Calculated properties

[r²SCAN+rVV10] amorphous Al2O3 with 7.2 OH per nm², MoF6 adsorbed on a full inhibitor layer of butylphosphonic acid (bound by BuPO3H2 + OH* → PC4H10O3* + H2O; 5.4 per nm²), 1.11 nm² cell (remark: one patch of a glass that a learned potential made; the reference layer relaxed to a lower form; the slab has a lower form): shortest distance from the molecule's F to an inhibitor's H = 2.56 Å, height of the precursor's Mo above the undisturbed layer's top heavy atom = -0.4 Å, net Bader charge of the adsorbed molecule = -0.05 e
[r²SCAN+rVV10] bare TiN(100), MoF6 adsorbed on a full inhibitor layer of pyridine (bound by pyridine → C5H4N* + ½ H2; 4.5 per nm²), 1.78 nm² cell (remark: its electronic state is in doubt; the adsorbed precursor is ionized, so this holds only at about one per cell): shortest distance from the molecule's F to an inhibitor's H = 2.11 Å, height of the precursor's Mo above the undisturbed layer's top heavy atom = 2.1 Å, net Bader charge of the adsorbed molecule = -1.00 e
[r²SCAN+rVV10] clean molybdenum (110) surface, MoOF4 adsorbed on a full inhibitor layer of butanethiol (bound by BuSH → C4H9S* + ½ H2; 5.9 per nm²), less one molecule per cell,, surface cell area 1.54 nm² (remark: it binds more strongly between the inhibitors; the adsorbed precursor is ionized, so this holds only at about one per cell): shortest distance from the molecule's F to an inhibitor's H = 2.19 Å, height of the precursor's Mo above the undisturbed layer's top heavy atom = 0.7 Å, net Bader charge of the adsorbed molecule = -0.79 e